First-principles data

r2SCAN meta-GGA run on As1 Ca4 Hf1 S23 Sc7 Zr4 (space group P1) finished: E_f = -2.1 eV/atom